bare Cu(111), reaction HfCl4 → HfCl3* + Cl* at a full inhibitor layer of ethanol (bound by EtOH → C2H5O* + ½ H2; 4.7 per nm²), less one molecule per cell,, 1.48 nm² cell
functional: r2SCAN+rVV10
remark: not checked against measurements; includes a rearrangement of the surface; the inhibitors move aside, over an unknown barrier
Ea from the adsorbed state: 0.42 eV

beta-silicon nitride, Ta replacing Si, net spin 1 μB at charge 0 and 0 μB at charge -1
functional: HSE06
remark: the spin is unsure; a lower electronic state was found; such barriers missed their lab check, and real ones can be far lower
classical electron capture barrier at charge 0 from the configuration coordinate diagram: 0.11 eV
ΔEb for e⁻ capture (Marcus), initial charge state 0: 0.03 eV
Marcus barrier for hole capture in charge state -1: 2.34 eV

amorphous InGaZnO4, O atom (bonded to 2 In and 1 Zn; to 3 In without the defect; 3.43 Å from the defect) at an O vacancy holding two H (charge 0; as two H on metals; the missing O was bonded to 1 In, 1 Ga and 1 Zn; nearest metals Ga at 1.8 Å, Zn at 2.2 Å, In at 2.3 Å, Zn at 2.8 Å and Ga at 3.6 Å)
functional: r2SCAN
remark: such values missed their lab check; a learned potential made the glass; includes a lasting rearrangement of the glass
oxygen-17 quadrupolar coupling C_Q: 5.56 MHz
asymmetry parameter η of the electric field gradient tensor: 0.25

the reaction SiF* → F* + Si* on Ru(0001)
functional: rev-vdW-DF2
remark: not checked against measurements
energy change of the surface reaction, each species adsorbed on its own: 1.26 eV

Si0.5Ge0.5(100)-(2×1), with one H on each dimer atom versus amorphous SiO2 with 4.1 OH per nm², initial uptake of SiHCl3 with no inhibitor, precursor at 10 Pa
functional: transition-state theory on r2SCAN+rVV10 (no better than guessing on published processes)
remark: this method missed its lab check on sticking probabilities; first steps on ideal surfaces, not a film's selectivity; one patch of a glass that a learned potential made; the limits are for a further step that takes 1 s or no time; the slab has a lower form; this approach missed its lab check on selectivity; uptake on H-terminated SiGe may be too high
lower-bound Δlog₁₀(uptake rate) at 400 °C (H-terminated SiGe minus SiO2): -7.6
lower-bound Δlog₁₀(uptake rate) at 500 °C (H-terminated SiGe minus SiO2): -6.3
lower-bound Δlog₁₀(uptake rate) at 600 °C (H-terminated SiGe minus SiO2): -5.3
upper bound of the log10 uptake rate on hydrogen-terminated SiGe relative to SiO2 at 400 °C: -5.4
upper bound of the log10 uptake rate on hydrogen-terminated SiGe relative to SiO2 at 500 °C: -4.4
upper bound of the log10 uptake rate on hydrogen-terminated SiGe relative to SiO2 at 600 °C: -3.7

Ti(C2H5)(CH3)Cl2* → Ti(CH3)Cl2* + C2H5* on Al-terminated γ-TiAl(110)
functional: RPBE//rev-vdW-DF2
remark: may include the slab's own magnetism
Ea from the adsorbed reactant: 0.59 eV

Li2CuAs (space group P63/mmc), r2SCAN structure
functional: PBEsol
average carrier speed at the Fermi level: 6.52 ×10⁵ m/s

Y5Ge3C (space group P63/mcm), r2SCAN structure
functional: r2SCAN + SOC + Boltzmann transport with a constant mean free path
remark: not checked against measurements
orbital contribution to the transverse MR ratio (3-axis avg., B·λ = 100 T·nm): 2.9 %
orbital contribution to the transverse MR ratio (3-axis avg., B·λ = 1000 T·nm): 69 %
relative resistivity change from orbital motion in a longitudinal magnetic field, averaged over three axes at Bℓ = 100 T nm: 1.5 %
relative resistivity change from orbital motion in a longitudinal magnetic field, averaged over three axes at Bℓ = 1000 T nm: 26 %

H atom at an interstitial site inside a suspended 2H-MoTe2 monolayer
functional: HSE06
remark: not checked against measurements
binding energy of the free neutral atom to the sheet (positive if bound): 1.61 eV

amorphous In-Zn mixed oxide with a molar In-to-Zn ratio of 1:5, O atom (neighbours Zn at 1.95 Å (which has 4 O), Zn at 1.96 Å (4 O), Zn at 2.00 Å (2 O), Zn at 2.24 Å (5 O); 3.77 Å from the defect) at an O vacancy holding one H (charge -1; as H on metal; the missing O was bonded to 4 Zn; nearest metals Zn at 1.8 Å, Zn at 1.9 Å, Zn at 2.2 Å, Zn at 2.8 Å and Zn at 3.4 Å)
functional: LAK on r2SCAN geometries
remark: such values missed their lab check; a learned potential made the glass; it may ionize in a larger cell; metals trap two of the electrons, and in HSE06 such forms are almost never as stable as charge +1; the sign means little, as η is near 1
oxygen-17 quadrupolar coupling C_Q: -3.20 MHz
asymmetry parameter η of the electric field gradient tensor: 0.89

clean W(110), reaction CoCp(CO)2 → C7H4CoO2* + H* (by C-H scission; CoCp(CO)2 = dicarbonyl(cyclopentadienyl)cobalt), 1.13 nm² cell, gas at 10 Pa
functional: transition-state theory on rev-vdW-DF2//r2SCAN+rVV10
remark: this method missed its lab check on sticking probabilities; assumes that the H is carried off; the adsorbed molecule has a nearly broken bond; with estimated vibrations
log10(net TOF / s⁻¹) at 150 °C, without competing reactions: 0.9
log10(net TOF / s⁻¹) at 250 °C, without competing reactions: 3.3
log10(net TOF / s⁻¹) at 350 °C, without competing reactions: 4.1
log10(net TOF / s⁻¹) at 450 °C, without competing reactions: 4.2

bare CuO(111) surface, ligand transfer O* + Hhfac → O-H* + hfac*, which hands hfac to a top Cu atom (originally bonded to 3 O), 1.39 nm² cell
functional: r2SCAN+rVV10
remark: r2SCAN+rVV10 distorts this crystal's cell
zero-point energy correction to the pre-reaction adsorption energy: -0.01 eV
reaction ZPE change, ΔZPE_rxn (product minus separated reactants): 0.00 eV